A 2D slab of GeSb2Te4 (+4% uniaxial strain along a shortest lattice vector, other dimensions held) was studied in GGA-PBE (remark: doubtful), where its electron affinity equals 4.6 eV.
Within MACE-MPA-0 (machine-learned potential), MoSn2Te6 (space group No. 12) (remark: doubtful: it includes the strain energy of another functional's geometry) is found to have a formation energy of -0.1 eV/atom.
CoCuTe3 (space group No. 12) (+1% biaxial strain in the (001) plane) was studied in rev-vdW-DF2, where its net magnetic moment equals 0.1 μB/atom.
Within vdW-DF2, PtHg2 (space group No. 123) (+3% uniaxial strain along [110], other dimensions held) is found to have a density of states within about 0.2 eV of the Fermi level of 0.307 states/eV per atom, a mean Fermi velocity of 9.942 10⁵ m/s and a uniaxial stress, positive in tension of 2.582 GPa.
Within r²SCAN+rVV10, InBN2 (space group Pmm2) is found to have a mean electron effective mass of 0.24 m_e.
ordered W0.5Mo0.5O2 (space group No. 187) (+2% biaxial strain in the (0001) plane, other dimensions held) was studied in PBE+D3(BJ), where its mean distance to the nearest neighbour equals 2.057 Å, its shortest distance from Mo to its first shell of neighbours equals 2.052 Å and its longest distance from Mo to its first shell of neighbours equals 2.052 Å.
Within GGA-PBE, Cd2SSe (space group P-4m2) (+1.5% biaxial strain in the (110) plane) is found to have an energy relative to the unstrained cell of 1.468 meV/atom and a mean in-plane stress, positive in tension of 0.641 GPa.
tetragonal PbTiO3 (space group P4mm) (+0.75% uniaxial strain along [110]) was studied in GW (G0W0 from LDA), where its computed smallest direct gap equals 4.411 eV.
Within revPBE, La2FeAlO6 (space group C2/m) is found to have a largest spin moment on one atom of 4.035 μB.
ordered Mg0.5Zn0.5Se (space group No. 160) was studied in RPBE (remark: without LO-TO splitting), where its highest zone-center phonon frequency equals 286 cm-1.
stannite-type Cu2CdSnTe4 was studied in GGA-PBEsol, where its volume equals 30 Å³/atom.
PbGeO3 (space group No. 221) was studied in HSE, where its computed smallest direct gap equals 2.971 eV.